Q: What does DD-RSH-CAM give for a substitutional rhodium atom in cubic diamond (C)?
A: The most positive thermodynamically stable charge state is 1 e and the lowest stable charge state q is -1 e.

Q: What does dielectric-dependent range-separated hybrid r2SCAN give for N on S's site beside N on S's site in the same plane in free-standing monolayer 2H-MoS2?
A: The maximum stable defect charge q_max is 1 e and the minimum stable defect charge q_min is -2 e.

Q: What does DFT-HSE06 give for a boron dopant on an oxygen site in anatase (TiO2)?
A: The most positive thermodynamically stable charge state is 5 e and the lowest stable charge state q is 0.00 e.

Q: What does r2SCAN+rVV10 with HSE06 band edges give for Cr on In's site in zinc-blende InP (F-43m) (remark: this method missed its lab check)?
A: The most positive thermodynamically stable charge state is 1 e and the lowest stable charge state q is -1 e.